Formula	Space group	Case	Theory	Result
LiCuSbO4	P2/m	compare: mixture	BEEF-vdW	formation energy calculated with the BEEF-vdW functional -1.286 eV atom⁻¹; σ(ΔEf) over the BEEF-vdW ensemble 0.166 eV atom⁻¹; spread in the energy relative to the mixture of competing phases 31 meV atom⁻¹; fraction of ensemble samples in which its formation from the competing phases is energetically favourable 2 %
AcNiGe2Si	I4mm	compare: mixture	BEEF-vdW	formation energy calculated with the BEEF-vdW functional -0.549 eV atom⁻¹; σ(ΔEf) over the BEEF-vdW ensemble 0.135 eV atom⁻¹; spread in the energy relative to the mixture of competing phases 32 meV atom⁻¹; fraction of ensemble samples in which its formation from the competing phases is energetically favourable 52 %
LiCoSi4	I4/mcm	compare: mixture	BEEF-vdW	formation energy calculated with the BEEF-vdW functional -0.160 eV atom⁻¹; σ(ΔEf) over the BEEF-vdW ensemble 0.154 eV atom⁻¹; spread in the energy relative to the mixture of competing phases 92 meV atom⁻¹; fraction of ensemble samples in which its formation from the competing phases is energetically favourable 16 %
BaZn	Pm-3m	compare: mixture	BEEF-vdW	formation energy calculated with the BEEF-vdW functional -0.262 eV atom⁻¹; σ(ΔEf) over the BEEF-vdW ensemble 0.126 eV atom⁻¹; spread in the energy relative to the mixture of competing phases 37 meV atom⁻¹; fraction of ensemble samples in which its formation from the competing phases is energetically favourable 87 %
antiperovskite Li3OCl	-	compare: mixture	BEEF-vdW	formation energy calculated with the BEEF-vdW functional -1.906 eV atom⁻¹; σ(ΔEf) over the BEEF-vdW ensemble 0.234 eV atom⁻¹; spread in the energy relative to the mixture of competing phases 20 meV atom⁻¹; fraction of ensemble samples in which its formation from the competing phases is energetically favourable 18 %
Hf3IrAu2Al3	P-62m	compare: elements	BEEF-vdW	formation energy calculated with the BEEF-vdW functional -0.665 eV atom⁻¹; σ(ΔEf) over the BEEF-vdW ensemble 0.158 eV atom⁻¹
YPd2Sb	Fm-3m	compare: mixture	BEEF-vdW	formation energy calculated with the BEEF-vdW functional -0.857 eV atom⁻¹; σ(ΔEf) over the BEEF-vdW ensemble 0.091 eV atom⁻¹; spread in the energy relative to the mixture of competing phases 54 meV atom⁻¹; fraction of ensemble samples in which its formation from the competing phases is energetically favourable 19 %
LiBi	P4/mmm	compare: mixture	BEEF-vdW	formation energy calculated with the BEEF-vdW functional -0.335 eV atom⁻¹; σ(ΔEf) over the BEEF-vdW ensemble 0.096 eV atom⁻¹; spread in the energy relative to the mixture of competing phases 39 meV atom⁻¹; fraction of ensemble samples in which its formation from the competing phases is energetically favourable 44 %